Computed values

We ran r²SCAN with the gap of HSE06, with independent particles on delafossite AgRhO2 (space group R-3m) (gap: HSE06, wavelength: 248, period: 100, width: 30, height: 150) and found that its index of refraction of the film at 248 nm is 2.83 and its film k at 248 nm is 1.44.